{"formula": "C-terminated WC (0001)/CuPd (110) interface", "xc": "r²SCAN+rVV10", "work of separation W_sep [J m⁻²]": 4.56, "work of adhesion (lesser of the work of separation and twice the metal surface energy) [J m⁻²]": 3.90, "equilibrium wetting angle θ_eq [degrees]": 0, "equilibrium interfacial distance d_0 [Å]": 1.54}